melt-quenched amorphous InGaZnO₄ (quench rate 270 K/ps), O atom (bonded to 2 In and 2 Zn; 3.92 Å from the defect) at interstitial H (charge -1; as H on metal; nearest metals Ga at 1.7 Å, Ga at 1.8 Å, Ga at 2.5 Å, In at 2.8 Å and Ga at 3.2 Å)
functional: HSE06 on r2SCAN geometries
remark: such values missed their lab check; a learned potential made the glass; usually not the lowest form at this charge; includes a lasting rearrangement of the glass; the sign means little, as η is near 1
nuclear quadrupole coupling constant C_Q of ¹⁷O: 2.29 MHz